Calculated properties

r²SCAN run on ScRu2B2 in Fddd, orthorhombic finished: ΔEf = -0.53 eV atom⁻¹
r²SCAN run on Ir10Cu2Au16Be12Cd2Al3 in C2/m finished: shear modulus of elasticity = 61 GPa, Young's modulus of elasticity = 163 GPa
r²SCAN run on Rb2Zn2ThSeS4 in Cmcm, orthorhombic finished: density = 4.41 g/cm^3, energy relative to competing phases = 35 meV atom⁻¹, cohesive energy = 3.98 eV atom⁻¹
r²SCAN run on RbAg7Al7MoF32(22-1) slab in P1, triclinic finished: surface energy γ = 0.52 J/m²
an optimally tuned hybrid (PBE-based, with a spin-orbit correction) run on AlSb in F-43m finished: excess of the minimum direct energy gap over Eg as predicted by the optimally tuned hybrid = 0.54 eV
r²SCAN run on ZnSc3InGa4TiO15 in P21 finished: K0 = 191 GPa
r2SCAN+rVV10 run on LiCdTeCl in I2_12_12_1, orthorhombic finished: K0 = 24 GPa
BEEF-vdW run on NaWO3 in C2/m, monoclinic, compare: mixture finished: DFT formation energy E_form (BEEF-vdW) = -2.069 eV atom⁻¹, σ(ΔEf) over the BEEF-vdW ensemble = 0.266 eV atom⁻¹, spread in the energy relative to the mixture of competing phases = 20 meV atom⁻¹, fraction of ensemble samples in which its formation from the competing phases is energetically favourable = 0.00 %
r²SCAN run on RbScZr2O2N2 in P63mc finished: ΔEf = -2.39 eV atom⁻¹
r2SCAN+rVV10 run on ordered Hf0.5Zr0.5Se2 in Pmc2_1, orthorhombic finished: K0 = 34 GPa
evGW0 from r2SCAN run on Ga4SnO7 in Pmn2_1, orthorhombic finished: lowest direct quasiparticle bandgap at the evGW₀ level = 5.55 eV
G₀W₀@r2SCAN run on Ga7P7H3Cl3 in C2/m, monoclinic finished: computed fundamental band gap from G₀W₀ = 2.88 eV
r2SCAN+rVV10 run on K2SnCl4·H2O in Pnma finished: shear modulus of elasticity = 10 GPa, Young's modulus of elasticity = 24 GPa
HSE run on K2Li2CuGaSe4 in Ibam, orthorhombic finished: computed minimum vertical gap between the valence and conduction bands = 2.65 eV, computed energy gap including spin-orbit interaction = 2.59 eV, density = 3.78 g/cm^3, energy relative to competing phases = 4 meV atom⁻¹
r²SCAN run on Hf3Si3As2Te in Pnma, orthorhombic finished: average volume per atom = 18.6 Å3/atom
r2SCAN+U+rVV10 run on Mg3CoO4 in Pm-3m finished: average volume per atom = 9.3 Å3/atom